First-principles data

At the DLPNO-CCSD(T)/CBS//B3LYP-D4 plus ωB97M-V/SMD solvation level, the aqueous reaction CH3C(O)OOH + SiF(OH)(SiH3)2 → CH3COOH + SiF(OH)(SiH3)(OSiH3) (undissociated molecules at 1 mol/L in pure water, no explicit solvent) (remark: checked against only a few measurements) shows a ΔG$_{rxn}$ at 25 °C of -558.5 kJ/mol.
According to r2SCAN-D4//ωB97X-D3(BJ), the IrOF + F⁺ + 2e⁻ channel in the electron ionization of gas-phase IrOF$_2$ (remark: not checked against measurements) has a thermodynamic threshold energy at 0 K of 21.10 eV.
At the harmonic transition-state theory on optB88-vdW//rev-vdW-DF2 level, the reaction Rh(acac)3* → Rh(acac)2* + acac* on Rh(111) precovered with 2.5 CH3 per nm² (1.57 nm² cell, acac: acetylacetonate) (remark: the same calculation in rev-vdW-DF2 missed its lab check on clean surfaces' barriers; the layer rearranges into a higher form than its reference, and a lower one may exist; the search may have missed a lower arrangement of the layer; DFT didn't follow the whole path; the saddle is mainly another motion than the bond's breaking; may be too fast, as any rise to the separated fragments isn't counted) shows a log10 k$_{fwd}$ (s⁻¹) at 200 °C of 3.1, a log10 k$_{fwd}$ (s⁻¹) at 300 °C of 5.0 and a log10 k$_{fwd}$ (s⁻¹) at 400 °C of 6.3.
According to r2SCAN+rVV10, Au_3/α-cristobalite SiO$_2$(101), F coverage 4.9 per nm² (most favorable lying-down configuration) (remark: the flat form isn't level) has a shortest Au-Au bond length in the cluster of 2.50 angstrom, a nearest-neighbour distance to surface F of 2.66 angstrom, a cluster net charge from Bader analysis of 0.04 e, a μ$_{spin}$(cluster), Hirshfeld of 0.9 μB and an adhesion energy relative to the free cluster frozen in its supported geometry (positive = bound) of 0.69 eV.
At the r2SCAN level, an O atom (bonded to 1 In and 3 Zn; 2.84 Å from the defect) at an O vacancy holding two H (charge +2; as one H on metal and a hydroxyl; the missing O was bonded to 1 In, 1 Ga and 1 Zn; nearest metals Ga at 1.6 Å, Zn at 2.0 Å, Zn at 3.0 Å, In at 3.0 Å and In at 3.6 Å) in low-density a-InGaZnO$_4$ (ρ = 5.24 g/cm³) (remark: not checked against measurements; a learned potential made the glass; without the cell's charged background, about 0.2 eV higher per unit of positive charge; with the core hole its sign may differ) shows an initial-state contribution to the O 1s binding energy shift from the average over O atoms in the defect-free film of 0.54 eV and an initial-state chemical shift of the O 1s XPS binding energy from the same atom's defect-free value of 0.28 eV.
At the transition-state theory on r2SCAN+rVV10 level, the reaction Si2H6(g) → SiH3* + SiH3* (dissociative adsorption; SiH3 goes to the Ge atom and SiH3 to the Si atom) at two bonded surface atoms (bare Si and bare Ge) on otherwise H-passivated Si(110) surface (A = 1.25 nm² per surface cell) (remark: this method missed its lab check on barriers) shows a lg(r/s⁻¹) per free surface site, gas → TS, 1 Torr, 400 °C of 0.6, a lg(r/s⁻¹) per free surface site, gas → TS, 1 Torr, 600 °C of 0.8, a lg(r/s⁻¹) per free surface site, gas → TS, 1 Torr, 800 °C of 1.0, a lg(r/s⁻¹) per free surface site, gas → TS, 1 Torr, 1000 °C of 1.2, a log10 of the surface reaction rate constant in s⁻¹, starting from the adsorbed state, at 400 °C of 8.4 and a log10 of the surface reaction rate constant in s⁻¹, starting from the adsorbed state, at 600 °C of 9.2.
At the r2SCAN+rVV10 level, one Ar atom in borosilicate glass (Si$_{30}$B$_8$O$_{72}$ model, Si:B = 15:4) (at the saddle point of the bottleneck found in one amorphous cell, encircled by 7 Si, 1 B and 8 O atoms, centered 1.94 Å from the closest unperturbed network atom, Ar and O making the closest contact at 2.65 Å) (remark: the glass is a bond-switching model) shows a highest harmonic frequency of the guest (host atoms fixed) of 250 cm^-1 and a 2nd highest harmonic vibrational wavenumber of the guest in the rigid glass of 150 cm^-1.
At the ωB97M-V/SMD//B3LYP-D4 with no outer waters level, the [Ru(NO$_2$)(H$_2$O)$_5$]2+ cation in aqueous media (octahedral, doublet, ligand bound by 1 N; ligand, in any protonation state: nitrite) shows a Ru–N(ligand) Wiberg bond index of 0.56, a minimum Ru–water Wiberg bond order of 0.23 and a largest Ru–water Wiberg bond order of 0.41.
According to PBEsol, W (Im$\bar{3}$m) ((110)[001] shear loading, all other σ$_{ij}$ = 0) has a Cauchy shear stress τ under 21% shear deformation of 25.2 GPa, a Cauchy shear stress τ under 24.5% shear deformation of 27.6 GPa, a Cauchy shear stress τ under 28% shear deformation of 28.9 GPa, a Cauchy shear stress τ under 31.5% shear deformation of 29.5 GPa, a Cauchy shear stress τ under 35% shear deformation of 28.9 GPa and a Cauchy shear stress τ under 38.5% shear deformation of 26.6 GPa.
At the PBEsol ΔSCF on HSE06 geometries level, an O atom (bonded to 2 Hf at 1.91 to 1.98 Å with an angle of 155°; 3.1 Å into the amorphous HfO2 from the interface) in a stack of bilayer of a-HfO$_2$ on top of a-Al$_2$O$_3$ (remark: atoms' shifts narrowly missed their lab check; one small model of the interface) shows an O 1s binding energy shift relative to the average inside the amorphous HfO$_2$ of -0.56 eV, an initial-state ΔBE(O 1s) vs. mean line in the a-HfO$_2$ interior of -0.59 eV and a total minus initial-state O 1s core-level shift (both relative to the mean line inside the amorphous HfO$_2$) of 0.03 eV.
At the r2SCAN on HSE06 geometries level, interstitial B in monoclinic HfO2 (P21/c) (charge -2, spin 1/2, about C1 symmetry) (remark: this charge is never the stable one) shows a total net spin on boron atoms of 0.44 electrons, a total net spin on hafnium atoms of 0.26 electrons and a total net spin on oxygen atoms of 0.30 electrons.
According to PBEsol, a random distribution of Rh on the Si sublattice of RhSi (P2$_1$3) (12% of Si sites, equivalent to 6.2 per 100 total lattice sites) has an electronic density of states at the Fermi energy, N(E$_F$) of 0.50 states/(eV atom).
At the r2SCAN level, an O atom (bonded to 1 In and 2 Ga; 2.58 Å from the defect) at an O vacancy holding one H (charge +1; as H on metal; the missing O was bonded to 1 In and 3 Ga; nearest metals Ga at 2.0 Å, In at 2.3 Å, Ga at 2.4 Å, Ga at 2.9 Å and In at 3.6 Å) in non-crystalline In-Ga oxide of metal composition In:Ga = 1:5 (remark: not checked against measurements; a learned potential made the glass; without the cell's charged background, about 0.2 eV higher per unit of positive charge; with the core hole its sign may differ) shows an initial-state contribution to the O 1s binding energy shift from the average over O atoms in the defect-free film of -0.10 eV and an initial-state chemical shift of the O 1s XPS binding energy from the same atom's defect-free value of -0.07 eV.
According to PBEsol (partly with r2SCAN force constants) + T-matrix and Boltzmann transport, Be-site In (In$_\text{Be}$) in wurtzite BeO (charge state +1, free-carrier scattering neglected, defect concentration 1 × 10²⁰ cm⁻³, directionally averaged) (remark: the same calculation in r2SCAN missed its lab check on dopants that give free carriers; the defect's scattering is probably a little low; from a small supercell, whose images affect the defect strongly) has a reduction in lattice thermal conductivity at room temperature of 58 % and an excess thermal resistivity at room temperature of 3.7 m K/kW.
According to rev-vdW-DF2, an adlayer of acac on Al-terminated θ-CuAl2(001) (1.46 nm² cell, acac: acetylacetonate) (remark: not checked against measurements) has an integral formation energy per adsorbate at 0.7 nm⁻² coverage, vs. CH$_4$(g), H$_2$O(g) and H$_2$(g) of 2.55 eV.
According to r2SCAN, an In atom (bonded to 5 O; 3.29 Å from the defect) at interstitial H (charge -1; as a hydroxyl; nearest metals In at 2.6 Å, Zn at 2.6 Å, In at 2.6 Å, In at 2.6 Å and Zn at 2.7 Å) in amorphous In-Ga-Zn oxide (In:Ga:Zn = 2:1:1) (remark: such values missed their lab check, which had only other elements; a learned potential made the glass; it may ionize in a larger cell; metals trap two of the electrons, and in HSE06 such forms are almost never as stable as charge +1; the sign means little, as η is near 1) has a nuclear quadrupole interaction constant C_Q(¹¹⁵In) of -196 MHz and an asymmetry parameter η of the electric field gradient tensor of 0.93.